Simulation summary

- LiBaBi (P4/nmm, tetragonal): r²SCAN atomic volume 32.7 A^3/atom
- ScTiCu$_{4}$SiAl (P4/mmm, tetragonal): PET-OMAD-S (machine-learned potential) atomic volume 13.4 A^3/atom